Calculated properties

Crystal, Space group, Case, Theory, Remark, Result, measured
HgTe2Zn(110) surface, I-42d, film thickness 13.4 Å, HSE06 hybrid DFT, -, surface formation energy 0.20 J/m2, -
HfN4Ti2Zr(110) surface, P4mm, film thickness 4.4 Å, r2SCAN meta-GGA, -, average DOS within approximately ±0.2 eV of the Fermi level 0.462 states/eV per atom, -
S2Se8Sn4Zr, P3m1, "neutral Se_Sn defect (site 1 of 4), 45-atom host supercell", r²SCAN+D3(BJ), -, "avg. 1NN radial relaxation around the defect (+ outward, − inward) -0.005 Å; max. displacement of host atoms 0.082 Å", -
W2O3I4, C2/m, "sheet, 1 layer", r²SCAN+rVV10, -, calculated VBM–CBM gap 0.00 eV, -
L12 Pt3V, -, "Al_Pt defect, substitution level 1/24", optPBE-vdW, doubtful: it includes the strain energy of another functional's geometry, substitution energy E_sub -1.09 eV, -
NbP2Ta, C2, "Zr_Ta defect (site 2 of 2), substitution level 1/9", r2SCAN meta-GGA, -, substitution energy E_sub -0.46 eV, -
ilmenite-type O3TiZn, R-3, "C_O defect, substitution level 1/24", r²SCAN0, -, calculated widest band gap in the vicinity of the Fermi level 3.119 eV; calculated occupied-unoccupied gap 3.119 eV; cell spin magnetic moment 2 μ_B; largest on-site spin moment 0.775 μ_B, undoped O3TiZn (R-3): band gap = 3.1 eV
B2Hf, P-3m1, "Mg_Hf defect, substitution level 1/18", r2SCAN meta-GGA, -, substitution energy E_sub 2.77 eV, -
Cu2GaRhSc4(10-10) surface, R-3m, film thickness 5.3 Å, r²SCAN+D3(BJ), -, average DOS within approximately ±0.2 eV of the Fermi level 0.725 states/eV per atom, -
Heusler AlFe2Mn, Fm-3m, "Pb_Al defect, substitution level 1/8", HSE06 hybrid DFT, not the ground state, average DOS within approximately ±0.4 eV of the Fermi level 0.450 states/eV per atom; spin polarization around the Fermi energy -41.24 %; cell spin magnetic moment 63.98 μ_B; largest on-site spin moment 3.474 μ_B, -
As3Ba2Ta, Cmcm, -, r2SCAN meta-GGA, -, calculated VBM–CBM gap 0.00 eV, -
Co2Pd3(10-11) surface, R-3m, film thickness 9.2 Å, N12, -, magnetic moment 0.87 μ_B/atom, -